BaSrBi$_{2}$Cu$_{2}$S$_{6}$ (Amm2, no. 38) was studied in WC (remark: doubtful: it includes the strain energy of another functional's geometry), where its E$_{form}$ equals -0.96 eV per atom. Within PBEsol, BaAg$_{2}$GaSn (P4/nmm, no. 129) is found to have an E$_{form}$ of -0.37 eV per atom. Sn$_{3}$Si$_{3}$N$_{8}$ (Pm, no. 6) was studied in PBEsol+D3(BJ), where its E$_{form}$ equals -0.59 eV per atom. IrRh$_{2}$NiAl$_{4}$ (R$\bar{3}$m, no. 166) was studied in HSE06 (remark: doubtful: it includes the strain energy of another functional's geometry), where its E$_{form}$ equals -1.10 eV per atom. Within optPBE-vdW, Au$_{6}$InSn$_{3}$ (Cmc2$_{1}$, no. 36) (remark: doubtful: it includes the strain energy of another functional's geometry) is found to have an E$_{form}$ of -0.05 eV per atom. Within PBEsol, LaZn$_{5}$Ga$_{2}$ (Immm, no. 71) is found to have an E$_{form}$ of -0.30 eV per atom. Within PET-MAD-S 1.6 (machine-learned potential), W$_{2}$Pt$_{2}$AgAu (Imma, no. 74) is found to have an E$_{form}$ of -0.07 eV per atom. Within r2SCAN, LuAlHF5 (I4mm) is found to have an E$_{form}$ of -3.46 eV per atom. Ta2InSe2S2 (Imm2) was studied in HSE06 (remark: doubtful: it includes the strain energy of another functional's geometry), where its E$_{form}$ equals -0.98 eV per atom. Within r²SCAN+D3(BJ), a two-dimensional crystal of HfZrTa$_{2}$Se$_{8}$ (C2/m, no. 12) (1-layer-thick film) is found to have an E$_{form}$ of -1.11 eV per atom. Within HSE06, ZrRh$_{8}$Sb$_{2}$ (Immm, no. 71) (remark: doubtful: it includes the strain energy of another functional's geometry) is found to have an E$_{form}$ of -0.59 eV per atom. Within PBEsol, Ag$_{3}$Au$_{5}$Sn$_{8}$ (C2/m, no. 12) is found to have an E$_{form}$ of -0.15 eV per atom. Within rVV10, Mo2VSe5Te (Cm) is found to have an E$_{form}$ of -0.52 eV per atom. Within HSE06, AgAl$_{6}$ (R$\bar{3}$m, no. 166) (remark: doubtful: it includes the strain energy of another functional's geometry) is found to have an E$_{form}$ of -0.01 eV per atom. Within PBEsol+D3(BJ), Se$_{3}$S$_{5}$ (P1, no. 1) is found to have an E$_{form}$ of 0.01 eV per atom. Rb$_{2}$MgMnF$_{6}$ (P4/mmm, no. 123) was studied in r2SCAN (remark: not the ground state), where its E$_{form}$ equals -3.30 eV per atom.